An O atom (of a hydroxyl; neighbours In at 2.12 Å (which has 6 O), In at 2.20 Å (6 O), In at 2.38 Å (6 O); H at 0.984 Å; 0.98 Å from the defect) at interstitial H (charge +1; as a hydroxyl; nearest metals In at 2.7 Å, In at 2.7 Å, In at 2.8 Å, In at 3.0 Å and In at 3.1 Å) in amorphous In-Ga-Zn oxide (In:Ga:Zn = 4:1:1) (1 eV broadening, energy scale calibrated to ZnO's measured peak) was studied in LAK with a full core hole on r²SCAN geometries (remark: not checked against measurements; a learned potential made the glass; the structure isn't a minimum in HSE06; includes a lasting rearrangement of the glass), where its peak cross-section of the O K-edge absorption (1st of 2 peaks) equals 1.34 Mb and its peak cross-section of the O K-edge absorption (2nd of 2 peaks) equals 0.46 Mb.

Within r²SCAN with a full core hole, the mean spectrum of 8 random O atoms in amorphous In-Zn mixed oxide with a molar In-to-Zn ratio of 1:3 (defect-free, melt-quenched sample 2, broadened by 1 eV, energy scale aligned to the experimental peak of ZnO) (remark: not checked against measurements; a learned potential made the glass) is found to have a peak cross-section of the O K-edge absorption (1st of 2 peaks) of 0.92 Mb and a peak cross-section of the O K-edge absorption (2nd of 2 peaks) of 0.80 Mb.

An O atom (neighbours Ga at 1.86 Å (which has 4 O), Zn at 1.93 Å (4 O), In at 2.05 Å (5 O)) in amorphous InGaZnO₄ with a low mass density of 5.53 g cm⁻³ (defect-free, melt-quenched sample 3, broadened by 1 eV, energy scale aligned to the experimental peak of ZnO) was studied in r²SCAN with half a core hole (remark: not checked against measurements; a learned potential made the glass), where its peak cross-section of the O K-edge absorption (1st of 2 peaks) equals 0.99 Mb and its peak cross-section of the O K-edge absorption (2nd of 2 peaks) equals 0.49 Mb.

An O atom (neighbours Zn at 1.94 Å (which has 4 O), Zn at 2.02 Å (4 O), Zn at 2.05 Å (4 O), In at 2.14 Å (6 O)) in amorphous oxide with a metal composition of In:Ga:Zn = 1:1:2 (defect-free, melt-quenched sample 4, broadened by 1 eV, energy scale aligned to the experimental peak of ZnO) was studied in r²SCAN with half a core hole (remark: not checked against measurements; a learned potential made the glass), where its peak cross-section of the O K-edge absorption (1st of 3 peaks) equals 1.34 Mb, its peak cross-section of the O K-edge absorption (2nd of 3 peaks) equals 0.85 Mb and its peak cross-section of the O K-edge absorption (3rd of 3 peaks) equals 0.79 Mb.

Within r²SCAN with half a core hole, an O atom (of a hydroxyl; neighbours In at 2.23 Å (which has 6 O), In at 2.35 Å (6 O), In at 2.41 Å (6 O); H at 0.971 Å; 0.97 Å from the defect) at interstitial H (charge +1; as a hydroxyl; nearest metals In at 2.5 Å, In at 2.6 Å, In at 2.6 Å, In at 2.9 Å and In at 3.1 Å) in amorphous oxide with a metal composition of In:Ga:Zn = 10:1:1 (1 eV smearing, energy calibration from the experimental ZnO peak position) (remark: not checked against measurements; a learned potential made the glass) is found to have a peak cross-section of the O K-edge absorption (1st of 2 peaks) of 1.20 Mb and a peak cross-section of the O K-edge absorption (2nd of 2 peaks) of 1.23 Mb.

An O atom (neighbours Ga at 1.82 Å (which has 4 O), Zn at 1.94 Å (4 O), Zn at 2.08 Å (5 O)) in amorphous oxide with a metal composition of In:Ga:Zn = 1:1:4 (defect-free, melt-quenched sample 1, broadened by 1 eV, energy scale aligned to the experimental peak of ZnO) was studied in r²SCAN with half a core hole (remark: not checked against measurements; a learned potential made the glass), where its peak cross-section of the O K-edge absorption (1st of 2 peaks) equals 1.32 Mb and its peak cross-section of the O K-edge absorption (2nd of 2 peaks) equals 0.55 Mb.

Within r²SCAN with a full core hole, an O atom (neighbours Ga at 1.85 Å (which has 4 O), Ga at 1.87 Å (4 O), Zn at 2.14 Å (3 O), Zn at 2.31 Å (4 O); 2.53 Å from the defect) at an O vacancy (charge 0; the missing O was bonded to 1 Ga and 3 Zn; nearest metals Zn at 1.4 Å, Ga at 1.6 Å, Zn at 2.0 Å, Zn at 2.0 Å and Ga at 3.1 Å) in amorphous oxide with a metal composition of In:Ga:Zn = 1:3:2 (1 eV smearing, energy calibration from the experimental ZnO peak position) (remark: not checked against measurements; a learned potential made the glass) is found to have a peak cross-section of the O K-edge absorption (1st of 2 peaks) of 1.41 Mb and a peak cross-section of the O K-edge absorption (2nd of 2 peaks) of 0.44 Mb.

Within r²SCAN with half a core hole, an O atom (neighbours Ga at 1.81 Å (which has 4 O), Ga at 1.92 Å (5 O), In at 2.18 Å (6 O)) in amorphous oxide with a metal composition of In:Ga:Zn = 2:2:1 (defect-free, melt-quenched sample 1, broadened by 1 eV, energy scale aligned to the experimental peak of ZnO) (remark: not checked against measurements; a learned potential made the glass) is found to have a peak cross-section of the O K-edge absorption (1st of 2 peaks) of 1.39 Mb and a peak cross-section of the O K-edge absorption (2nd of 2 peaks) of 0.49 Mb.